Sc2SnO5 (space group Cmcm), (001) surface, 5.2 Å film / DFT (PBEsol) / surface energy γ: 1.49 J m-2
Ta3Nb3CN5 (space group P4mm), Se substituting for N (site 4 of 5), 20% Se / PBE+SOC / electronic DOS in a window of about ±0.4 eV centered on the Fermi energy: 0.417 states/eV per atom